Calculated properties

Crystal	Symmetry	Case	Method	Remark	Result
Sc3Pd2Ni	P4/mmm	-1% uniaxial strain along [110]	DFT-r2SCAN	-	average strain perpendicular to the loading direction 0.335 %
Mg5Sc3	I4/mmm, tetragonal	-	DFT-HSE06	-	calculated band-gap energy 0.00 eV
Cs2CaMgI2Br4	I4/mmm, tetragonal	-	DFT-PBEsol	without LO-TO splitting	highest Γ-point phonon frequency 232 cm-1
HfNbMo3	R3m, rhombohedral	-	DFT-HSE06	-	ΔH_f -0.08 eV/atom
NiGeN2	P63/mmc	-	PBEsol+SOC	-	calculated band-gap energy 0.00 eV
Ti2InN	R3m, rhombohedral	-	PET-OMat-S (machine-learned potential)	-	energy relative to the P63/mmc phase 21.74 meV per atom
K2ZnTe2	Ibam, orthorhombic	-	DFT-HSE06	-	volume 36.2 Å³ per atom
Sc4AsS4	I4/m, tetragonal	-	TM	-	volume 19.9 Å³ per atom
La2InNiB2N2	P-4m2	-	DFT-PBEsol	-	D(E) averaged from about 0.2 eV below to about 0.2 eV above E_F 0.338 states/eV per atom
Rb3NbO4	I4/mmm, tetragonal	-	DFT-HSE06	-	volume 18.4 Å³ per atom
CuIn4AlSe8	P-42m	-	PET-OMAD-S (machine-learned potential)	-	elastic tensor component C44 25.32 GPa; polycrystalline Poisson's ratio ν (Hill average) 0.270; polycrystalline longitudinal sound velocity 3.256 km/s; polycrystalline transverse sound velocity 1.829 km/s; elastic Debye temperature θ_D 202.9 K
SnSi2	C2/m, monoclinic	in the unit cell of GeSi2	DFT-PBEsol	-	D(E) averaged from about 0.2 eV below to about 0.2 eV above E_F 0.042 states/eV per atom